First-principles data

When Mn2PtGa [Pmmm] is calculated with PBEsol, the atomic volume is 13.5 Å³ per atom.